Calculated properties

Compound	Symmetry	Case	Functional	Remark	Result
*CH3C(CH2)C(CH2)(CH3)O → *CH3C(CH2)(O)C(CH2)CH2 + *H over Ru(10-11)	-	-	harmonic transition-state theory on RPBE//rev-vdW-DF2	-	log10 of the forward rate constant in s⁻¹ (200 °C) 9.1; log10 of the forward rate constant in s⁻¹ (300 °C) 9.8; log10 of the forward rate constant in s⁻¹ (400 °C) 10.3; log10 of the backward rate constant in s⁻¹ (300 °C, per site at unit coverages) 6.2
otherwise clean Si0.5Ge0.5(001)-(2×1) coherently strained to Si (−2.0% strain)	-	reaction PH2* → PH* + H* (decomposition of an adsorbed fragment; the group's H moves to a surface Si atom that is two bonds from its site, and its P atom bonds to a surface Ge atom that is two bonds from its site) at the two atoms of one dimer (Si-PH2 and Si-H), 2.36 nm² supercell	rev-vdW-DF2//r2SCAN+rVV10	not checked against measurements; a state with two lone dangling bonds may have a lower, spin-polarized form; one random arrangement of the alloy; the reference surface relaxed to a lower form	reaction energy 0.45 eV
C	Fd-3m	vacancy of C next to interstitial H, in its lowest form at each charge	hybrid DFT (HSE06)	-	lowest principal value of the elastic dipole (positive if it expands the crystal) (charge +1, Fermi level at the valence band top) 1.3 eV; middle principal value of the elastic dipole (positive if it expands the crystal) (charge +1, Fermi level at the valence band top) 1.4 eV; highest principal value of the elastic dipole (positive if it expands the crystal) (charge +1, Fermi level at the valence band top) 17.0 eV
amorphous SiO2 surface with an OH density of 4.1 nm⁻²	-	reaction [CH3O3S]* + MoO2Cl2 → Cl* + [CH3O3S]MoO2Cl at a full inhibitor layer of methanesulfonic acid (bound by MeSO3H + OH* → CH3SO3* + H2O; 3.4 per nm²), surface cell area 1.45 nm²	rev-vdW-DF2//r2SCAN+rVV10	not checked against measurements; an unconfirmed saddle; one patch of a glass that a learned potential made; the slab has a lower form	transition-state energy (relative to the separated reactants) 1.04 eV; activation barrier (from the adsorbed state) 1.49 eV
free pair of neutral hydrogen and rhodium atoms	-	lowest state identified, spin-unrestricted SCF	scalar-relativistic CCSD(T)	unlike r2SCAN's	net number of unpaired spins (0.3 Å apart) 0.00
AlMe3 adsorbed on hydroxylated β-Ga2O3(010), with 5.8 terminal OH and 5.8 bridging OH per nm²	-	undissociated, 0.73 molecules/nm²	r2SCAN+rVV10	at best metastable, as a reacted form is lower in r2SCAN+rVV10	net Bader charge on the adsorbate 0.04 e; vacuum level shift on adsorption 0.52 eV
Ga-doped tetragonal (P42/nmc) Hf0.5Zr0.5O2 with Ga on 6.25% of cation sites and compensating vacancies on 1.56% of O sites	-	εxx = εyy = +1% referred to the polar phase's (111) plane, this phase's own lowest-energy orientation, one SQS realization, Hf15Zr15Ga2O63	DFT (r2SCAN)	not checked against measurements; the tetragonal cell is distorted, and is tetragonal only on average	mean optical permittivity 4.81
free pair of neutral sulfur and tantalum atoms	-	energies in the center-of-mass system, classical scattering by the repulsive branch of the lowest state identified	scalar-relativistic LDA	not checked against measurements	momentum-transfer cross section (at 100 eV) 3.96 Å²; momentum-transfer cross section (at 300 eV) 2.47 Å²; momentum-transfer cross section (at 1000 eV) 1.31 Å²; momentum-transfer cross section (at 3000 eV) 0.676 Å²
Co(CO)(NO) on the Co/Si-terminated (110) surface of CoSi2	-	-	rev-vdW-DF2	-	net Bader charge on the adsorbate -1.71 e; work function change on adsorption (one adsorbate per 1.21 nm²) 0.39 eV; highest harmonic wavenumber of the adsorbate 2014 cm-1
C96H54 model of a-C:H at 36 at% H	-	one Ar atom, most stable location in one simulation box, center-to-nearest-atom distance in undisturbed glass: 2.88 Å, shortest contact: Ar···H 2.89 Å	r2SCAN+rVV10	not checked against measurements; the glass is a bond-switching model	solution energy (from the free gas, negative if bound) -0.33 eV; zero-point correction to the solution energy 0.01 eV
amorphous Ga-Zn oxide (Ga:Zn = 5:1)	-	O atom (neighbours Ga at 1.88 Å (which has 4 O), Ga at 1.92 Å (5 O), Zn at 1.93 Å (5 O); 2.4 Å from the defect) at interstitial H (charge -1; as H on metal; nearest metals Ga at 1.7 Å, Ga at 2.0 Å, Ga at 2.5 Å, Zn at 2.9 Å and Ga at 3.1 Å)	HSE06 ΔSCF on r2SCAN geometries	not checked against measurements; a learned potential made the glass; usually not the lowest form at this charge; without the cell's charged background, about 0.2 eV higher per unit of positive charge	core-level O 1s binding-energy shift (relative to its element's mean in the defect-free film) -1.02 eV
a (110) superlattice of perovskite SrTiO3 and CaHfO3	-	1 and 1 cation planes in turn, stress-free	DFT (PBEsol)	not checked against measurements	energy relative to 0.5 perovskite SrTiO3 + 0.5 perovskite CaHfO3 94.0 meV per formula unit
diamond-cubic Ge	#227	F_i–V_Ge center, at the measured lattice, charge -2, spin 1/2, about C1 symmetry, nucleus: Ge with 3 Ge at 2.46 to 2.52 Å and 1 F at 2.60 Å, with the most spin	PBEsol on HSE06 geometries	probably depends on the cell's size; sensitive to the k-mesh; the isotropic part lacks core polarization	isotropic ⁷³Ge hyperfine coupling a -154 MHz; axial ⁷³Ge hyperfine coupling b (A∥ = a + 2b) -5.85 MHz
the gas-phase silylation TaBr5 + SiHCl3 → Ta(SiCl3)Br4 + HBr	-	-	PW6B95-D3(BJ)//ωB97X-D3(BJ)	not checked against measurements	reaction enthalpy at 298 K 104.4 kJ/mol
pristine Co(0001)	-	ordered monolayer of the alcohol C8H18O (R-OH → RO* + ½ H2, R = octyl), 1-molecule cell, 4.76 molecules/nm²	rev-vdW-DF2	not checked against measurements; uncertain by about 0.2 μB	change in the ferromagnetic slab's spin moment on coating 0.0 μB per molecule
V_O + N near the interface of a-Al2O3 on a-InGaZnO4	-	depth in a-InGaZnO4 = 1.6 Å, relative to interface 2	hybrid DFT (HSE06)	one site in one model; includes a wider rearrangement of the stack; a lower structure may be missing; an unsure charge correction; not checked against measurements	passivation reaction energy (negative if exothermic) exchanging atoms with N2 molecules (Fermi level at mid-gap of amorphous InGaZnO4) 2.86 eV; passivation reaction energy (negative if exothermic) from NH3, releasing 3/2 H2 (Fermi level at mid-gap of amorphous InGaZnO4) 3.97 eV
CoCp(CO)2 adsorbed on bare α-Al2O3(0001)	-	undissociated, 0.73 molecules/nm²	r2SCAN+rVV10	-	deformation energy of the surface 0.60 eV; deformation energy of the adsorbate 0.12 eV; interaction energy of the deformed adsorbate and surface -2.41 eV; nonlocal dispersion term of the adsorption energy -0.49 eV
a free-standing (011) film of 6 cation layers cut from polar orthorhombic (Pca21) HfO2	-	polar axis c, bare	r2SCAN+rVV10	not checked against measurements; it may have no barrier to the lower form; only metastable	mean bond length in cation layer 1 (counted from the polarization's positive face) 2.031 Å; mean bond length in cation layer 2 (counted from the polarization's positive face) 2.111 Å; mean bond length in cation layer 3 (counted from the polarization's positive face) 2.110 Å; mean bond length in cation layer 4 (counted from the polarization's positive face) 2.124 Å; mean bond length in cation layer 5 (counted from the polarization's positive face) 2.120 Å; mean bond length in cation layer 6 (counted from the polarization's positive face) 2.078 Å
diamond cubic Si	Fd-3m	In on Si's site next to a vacancy of Si, charge -1, spin 1, about D3d symmetry	DD-PBE0 on HSE06 geometries	-	net spin on all the In atoms 0.00 electrons; net spin on all the Si atoms 2.00 electrons
single Ag atom on unsupported graphene with a six-carbon pore, one hexagon in size, whose 6 pore-edge atoms are substituted by O	-	-	RPBE on r2SCAN+rVV10 geometries	not checked against measurements	barrier to pass through the sheet from where it lands 0.36 eV
chlorine substituting for oxygen in amorphous indium zinc oxide with In:Zn = 2:1	-	-	DFT (r2SCAN)	a learned potential made the glass; not checked against measurements; the sites that gave a value needn't be typical	standard deviation over sites of the reaction energy of filling the O vacancy (from ½Cl2, charge 0 when empty and +1 when filled, Fermi level at the conduction band minimum) 0.28 eV
gas-phase dissociative electron attachment e⁻ + Hf(tBu)Cl3 → HfCl3 + tBu⁻	-	-	B2GP-PLYP-D3(BJ)//ωB97X-D3(BJ)	not checked against measurements	thermochemical threshold energy at 0 K 3.21 eV
Rh6/Mo(110)	-	minimum-energy configuration found, non-reacted with the surface	r2SCAN+rVV10	this method missed its lab check	binding energy per atom against isolated adatoms (positive if bound) 0.18 eV; energy to detach one atom as an isolated adatom 0.22 eV; energy per atom relative to the bulk metal -0.38 eV; binding energy per atom against free atoms (positive if bound) 6.17 eV; energy to split into adsorbed clusters of 4 and 2 atoms 0.45 eV; energy to split into adsorbed clusters of 3 and 3 atoms 0.49 eV
Au3Y	#59	geometry optimized at the r²SCAN level, axis convention a < c < b	LAK	-	ballistic conductance per area (across the (111) plane) 0.426 ×10¹⁵ S/m²